{"compound": "InGaNAs(010) slab", "space_group": "No. 8", "system": "t_film = 5.5 Å", "method": "GGA-PBEsol", "calculated smallest direct gap [eV]": 0.442}
{"compound": "Cu2InSeS2(010) slab", "space_group": "No. 9", "system": "t_film = 5.8 Å", "method": "HSE06", "remark": "doubtful: it includes the strain energy of another functional's geometry", "surface energy [J/m2]": 0.52}
{"compound": "Ca5Si2Bi", "space_group": "Fmmm", "system": "neutral Bi-on-Ca antisite (9-fold site), 32-atom cell", "method": "LDA", "density of states within about 0.4 eV of the Fermi level [states/eV per atom]": 0.361}
{"compound": "HfZr2TaS8", "space_group": "C2/m", "system": "P substituting for S (site 3 of 4), 1 in 16", "method": "r2SCAN+SOC", "density of states within about 0.4 eV of the Fermi level [states/eV per atom]": 0.310}
{"compound": "Sc2TiN3", "space_group": "No. 139", "system": "phosphorus dopant on a nitrogen site (next to 5 Sc and 1 Ti), 1 of 15 replaced", "method": "GGA-PBEsol", "density of states within about 0.4 eV of the Fermi level [states/eV per atom]": 0.233}
{"compound": "Ti4MoCo3", "space_group": "No. 123", "method": "EAM (force field)", "volume [Å³/atom]": 14.9}
{"compound": "ordered W0.5Mo0.5Se1.5Te0.5", "space_group": "No. 164", "method": "r2SCAN+D3(BJ)", "lattice constant a [Å]": 3.358, "lattice constant c [Å]": 26.63}
{"compound": "Sr2AlNbO6", "space_group": "Fm-3m", "method": "HSE06", "calculated widest gap near the Fermi level [eV]": 4.610, "calculated gap between filled and empty levels [eV]": 4.610}
{"compound": "TaNbInC", "space_group": "No. 187", "system": "tungsten dopant on a tantalum site, 1 of 8 replaced", "method": "r²SCAN", "lattice constant a [Å]": 3.161, "lattice constant c [Å]": 14.41, "mean distance from the doped site to its 3 nearest neighbours [Å]": 2.148, "change in volume per atom [%]": -0.542}
{"compound": "ordered Ga0.25Al0.75As0.75Sb0.25(11-20) slab", "space_group": "No. 156", "system": "t_film = 10.2 Å", "method": "TPSS", "remark": "doubtful: it includes the strain energy of another functional's geometry", "surface energy [J/m2]": 0.50}
{"compound": "Cu2HgGeS3Se", "space_group": "No. 8", "method": "HSE06", "calculated widest gap near the Fermi level [eV]": 1.023, "calculated gap between filled and empty levels [eV]": 1.023}
{"compound": "Sc2Ru12P7", "space_group": "No. 174", "system": "chlorine dopant on a phosphorus site (7-fold site), 1 of 14 replaced", "method": "r²SCAN", "density of states within about 0.4 eV of the Fermi level [states/eV per atom]": 0.402}